Calculated properties

Calculations on the reaction [C2H6N]* + Mo(CO)6 → [C2H6N]Mo(CO)5* + CO at a full inhibitor layer of bis(dimethylamino)dimethylsilane (bound by SiMe2(NMe2)2 → SiC4H12N* + C2H6N*; 1.1 per nm²) on TiN(100) (clean surface) (cell footprint 1.78 nm²) with optB88-vdW//r2SCAN+rVV10 (remark: not checked against measurements; an unconfirmed saddle) yield a transition-state energy (relative to the separated reactants) of 1.36 eV and an activation barrier (from the adsorbed state) of 2.12 eV.
With transition-state theory on optB88-vdW//r2SCAN+rVV10, we obtain for the reaction C5H14NSi* → CH2* + C4H12NSi* at a full inhibitor layer of (dimethylamino)trimethylsilane (bound by SiMe3(NMe2) → SiC5H14N* + ½ H2; 2.0 per nm²) on clean (110) facet of W (cell footprint 1.48 nm²) (remark: r2SCAN+rVV10 missed its lab check on layers' densities and losses; faster ways of decomposing weren't searched; the product can fall back, so it assumes a further step that takes 1 s; the products may lie far above their lowest places; with estimated vibrations) a log10 of the net rate per site in s⁻¹, ignoring competing reactions (150 °C) of 0.9, a log10 of the net rate per site in s⁻¹, ignoring competing reactions (250 °C) of 0.6, a log10 of the net rate per site in s⁻¹, ignoring competing reactions (350 °C) of 0.3 and a log10 of the net rate per site in s⁻¹, ignoring competing reactions (450 °C) of 0.1.
Calculations on bis(ethylcyclopentadienyl)ruthenium adsorbed on a full inhibitor layer of aniline (bound by aniline → aniline*; 3.3 per nm²) on amorphous HfO2 with 6.7 F per nm² (1.19 nm² cell, gas at 10 Pa) with transition-state theory on rev-vdW-DF2//r2SCAN+rVV10 (remark: not checked against measurements; one patch of a glass that a learned potential made; the slab has a lower form; with estimated vibrations) yield a log10 of the equilibrium fractional coverage by the intact molecule, ignoring reactions (250 °C) of -8.0.
Calculations on the reaction [C6H5S]* + HfCp(NMe2)3 → NMe2* + [C6H5S]Hf(C5H5)(NMe2)2* (HfCp(NMe2)3 = (cyclopentadienyl)tris(dimethylamido)hafnium) at a full inhibitor layer of benzenethiol (bound by PhSH → C6H5S* + ½ H2; 1.9 per nm²) on clean (0001) facet of Ru (cell footprint 1.57 nm²) with rev-vdW-DF2//r2SCAN+rVV10 (remark: not checked against measurements) yield a reaction energy (from the separated reactants to the adsorbed products) of 0.31 eV.
With r2SCAN+rVV10, we obtain for the reaction Hf(OiPr)4 → C12H27HfO4* + H* (by C-H scission; Hf(OiPr)4 = tetraisopropoxohafnium) at a full inhibitor layer of acetic acid (bound by AcOH → C2H3O2* + ½ H2; 6.7 per nm²), less one molecule per cell, on bare Cu(111) (1.48 nm² cell) (remark: the inhibitors move aside, over an unknown barrier) a reacting C-H distance at the transition state of 1.61 Å, a reacting H-Cu distance at the transition state of 2.30 Å and a reacting C-Cu distance at the transition state of 3.13 Å.
Calculations on the reaction Ru(tmm)(CO)3 → Ru(tmm)(CO)2* + CO (Ru(tmm)(CO)3 = tricarbonyl(trimethylenemethane)ruthenium) on α-cristobalite SiO2(101) with 4.9 single silanols per nm² (1.63 nm² cell) with r2SCAN+rVV10 yield a Bader charge of the reacting O atom at the transition state of -1.47 e, a Bader charge of the reacting Ru atom at the transition state of 0.86 e and a Bader charge of the reacting C atom at the transition state of 1.12 e.
Calculations on the reaction N-H* + Ru(EtCp)2 → N-Ru(EtCp)* + EtCpH (Ru(EtCp)2 = bis(ethylcyclopentadienyl)ruthenium) at a full inhibitor layer of (3-aminopropyl)triethoxysilane (bound by APTES → SiC9H22NO3* + H*; 1.7 per nm²) on amorphous Si3N4 surface with 4.3 NH2 nm⁻² and 4.3 NH nm⁻² (cell footprint 1.16 nm²) with rev-vdW-DF2//r2SCAN+rVV10 (remark: not checked against measurements; its edge-sharing tetrahedra may be unusually reactive; one patch of a glass that a learned potential made; the reference layer relaxed to a lower form; the slab has a lower form) yield a reaction energy (from the separated reactants to the adsorbed products) of 1.65 eV.